HSE06 predicts that Mg3Zn3S2Se2Te2 (C2) has a volume of 25.5 A^3/atom.
HSE12 gives CuPd2Sn4 (R-3m, no. 166) (+0.8% biaxial strain parallel to (10-10)) a volume of 20.8 A^3/atom.
HSE06+D3(BJ) predicts that AsF8MgO2V (Cm, no. 8) has a volume of 14.0 A^3/atom.
HSE06 predicts that LaN2OTa (Fmm2, no. 42) has a volume of 13.1 A^3/atom.
rVV10 predicts that 2H-CrS2 (P63/mmc) has a volume of 16.8 A^3/atom.
r2SCAN predicts that MgZn5S4Se2 (P3m1) (+1% biaxial strain in the (0001) plane) has a volume of 21.4 A^3/atom.
r2SCAN predicts that GaMn (P2_13, no. 198) has a volume of 14.5 A^3/atom.
rVV10 predicts that HfS5TeTiZr (P1, no. 1) has a volume of 23.8 A^3/atom.